Calculated properties

With DFT (PBEsol), we obtain for tetragonal ordered Ge0.5Si2Sn0.5C2 (I-4, tetragonal) an arithmetic mean of the Voigt and Reuss shear moduli of 122.4 GPa, a VRH-averaged elastic modulus E of 293.4 GPa, an elastic constant C11 of 295.9 GPa, an elastic constant C12 of 79.86 GPa and an elastic constant C13 of 107.0 GPa.